First-principles data

monoclinic Li2Se4SmTm in P2/m, monoclinic
functional: r2SCAN
nearest-neighbour Li–Se distance: 2.81 Å
nearest-neighbour Tm–Se distance: 2.83 Å
nearest-neighbour Sm–Se distance: 2.89 Å

Li2MnFe(BO3)2 in Cc
functional: r2SCAN+U
nearest-neighbour B–O distance: 1.37 Å
nearest-neighbour Li–O distance: 1.89 Å
nearest-neighbour Fe–O distance: 1.98 Å
nearest-neighbour Mn–O distance: 2.06 Å

Ca2Ag2Ga in C2/m
functional: r2SCAN
nearest-neighbour Ag–Ga distance: 2.61 Å
nearest-neighbour Ca–Ag distance: 3.17 Å

cubic CrGeMn2 in F-43m, cubic
functional: r2SCAN
nearest-neighbour Cr–Ge distance: 2.67 Å
nearest-neighbour Mn–Mn distance: 2.67 Å